Simulation summary

Crystal	Symmetry	System	Functional	Remark	Change in defect formation energy at +2% biaxial strain in the (001) plane, most favorable orientation, charge state +1, Fermi level at the VBM [meV]
diamond cubic Si	Fd-3m	Fe on Si's site, in its lowest form at each charge	hybrid DFT (HSE06)	a charge isn't stable at this strain	18